DFT results

## HfO2:Lu,Nb (3.12 and 3.12 cat%, respectively) in the monoclinic P21/c phase, cell and ions relaxed to zero stress, single Hf30LuNbO64 SQS cell
r²SCAN+rVV10 results
remark: not checked against measurements
calculated VBM–CBM gap (counting any defect levels): 3.43 eV

## Pca2₁ ZrO2 with 6.25% Al on cation sites, compensated by vacancies on 1.56% of O sites, (001) thin film, +1% epitaxial strain, one Zr30Al2O63 SQS supercell, lowest unconstrained path found for ferroelectric switching of 32 f.u.
HSE06 on r²SCAN+rVV10 geometries results
calculated VBM–CBM gap (at the transition state): 5.11 eV

## Ba-substituted Pbca ZrO2 (antipolar orthorhombic), Ba/(all cations) = 3.12%, compensating O vacancy site fraction = 1.56%, on a (111) polar-phase template at +1% epitaxial strain, in its own energetically favored orientation, one Zr31BaO63 quasirandom configuration
LDA results
remark: not checked against measurements
calculated VBM–CBM gap (counting any defect levels): 3.68 eV

## SrTiO3 perovskite, (110) film at -3% biaxial strain, space group Imm2
DD-PBE0 on r²SCAN+rVV10 geometries results
remark: not checked against measurements
calculated VBM–CBM gap: 3.43 eV

## Y/Nb co-substituted Pca2₁ ZrO2 (Y on 6.25% of cation sites, Nb on 6.25% of cation sites), on a (001) polar-phase template at -2% epitaxial strain, in its own energetically favored orientation, one Zr28Y2Nb2O64 quasirandom configuration
PBEsol results
remark: not checked against measurements
calculated VBM–CBM gap (counting any defect levels): 3.16 eV

## antipolar Pbca phase of ZrO2, pinned to the (001) surface mesh of the polar phase at +2% biaxial strain, own lowest-energy film orientation
HSE06 on r²SCAN+rVV10 geometries results
remark: not checked against measurements
calculated VBM–CBM gap: 5.36 eV

## Pca2₁ Hf0.5Zr0.5O2 with 6.25% Y on cation sites, compensated by vacancies on 1.56% of O sites, on a (001) polar-phase template at +1% epitaxial strain, in its own energetically favored orientation, one Hf15Zr15Y2O63 quasirandom configuration
HSE06 on r²SCAN+rVV10 geometries results
remark: not checked against measurements
calculated VBM–CBM gap (counting any defect levels): 4.92 eV

## polar orthorhombic (Pca21) Hf0.5Zr0.5O2 with Al on 6.25% of the cation sites and compensating vacancies on 1.56% of the O sites, clamped to the polar phase's (001) plane at -2% biaxial strain, in its own lowest orientation, one quasi-random Hf15Zr15Al2O63 cell
HSE06 on r²SCAN+rVV10 geometries results
remark: not checked against measurements
calculated VBM–CBM gap (counting any defect levels): 5.16 eV

## Sc4C3 (#220)
rev-vdW-DF2 results
remark: on a k-mesh that can miss the band edges
calculated VBM–CBM gap: 0.26 eV

## monoclinic (P21/c) Hf0.5Zr0.5O2 with In on 18.8% of the cation sites and compensating vacancies on 4.69% of the O sites, stress-free, one quasi-random Hf13Zr13In6O61 cell
HSE06 results
remark: not checked against measurements
calculated VBM–CBM gap (counting any defect levels): 5.06 eV

## Al/Ta co-substituted Pca2₁ HfO2 (Al on 3.12% of cation sites, Ta on 3.12% of cation sites), zero stress, single Hf30AlTaO64 SQS cell, homogeneous polarization switching with polar and spacer layers interchanged
HSE06 on r²SCAN+rVV10 geometries results
calculated VBM–CBM gap (at the transition state): 5.79 eV

## (Al,Ti):Hf0.5Zr0.5O2, tetragonal P42/nmc, 12.5% Al plus 6.25% Ti cation-site substitution with compensating vacancies on 3.12% of O sites, cell and ions relaxed to zero stress, single Hf13Zr13Al4Ti2O62 SQS cell
r²SCAN results
remark: not checked against measurements
calculated VBM–CBM gap (counting any defect levels): 3.58 eV

## tetragonal (P42/nmc) ZrO2:In with In at a cation-site fraction of 6.25% and compensating V_O at an O-site fraction of 1.56%, on a (111) polar-phase template at +2% epitaxial strain, in its own energetically favored orientation, one Zr30In2O63 quasirandom configuration
HSE06 on r²SCAN+rVV10 geometries results
remark: not checked against measurements; the tetragonal cell is distorted, and is tetragonal only on average
calculated VBM–CBM gap (counting any defect levels): 5.09 eV

## TiO2:Er,F (rutile, 1 Er_Ti + 1 F_O in 8 f.u.), stress-free Cm structure, most stable atomic arrangement found
DD-PBE0 on r²SCAN+rVV10 geometries results
remark: not checked against measurements; 4f levels left out
calculated VBM–CBM gap: 3.54 eV

## 5-layer stack of BN in Ab Ca Ac Ca Ab stacking, stacking listed bottom to top, anions in uppercase
r²SCAN+rVV10 results
remark: not checked against measurements
calculated VBM–CBM gap: 4.89 eV

## orthorhombic antipolar ZrO2 (space group No. 61, Pbca) containing germanium on 6.25% of its cation sites, on a (001) polar-phase template at -1% epitaxial strain, in its own energetically favored orientation, one Zr30Ge2O64 quasirandom configuration
PBEsol results
remark: not checked against measurements
calculated VBM–CBM gap (counting any defect levels): 3.27 eV